Calculated properties

Crystal & Case & Functional & Remark & Peak position of the electron-impact ionization cross section [eV] \\
\hline
gaseous P(NH2)3 & name: triaminophosphine & binary-encounter-Bethe (BEB) theory on G0W0 levels//ωB97X-D3(BJ) & not checked against measurements & 72 \\
gaseous SiMe2(OEt)2 & name: diethoxydimethylsilane & binary-encounter-Bethe (BEB) theory on G0W0 levels//ωB97X-D3(BJ) & not checked against measurements & 76 \\
gaseous SnCl3(NHtBu) & name: (tert-butylamido)trichlorotin & binary-encounter-Bethe (BEB) theory on G0W0 levels//ωB97X-D3(BJ) & not checked against measurements & 70 \\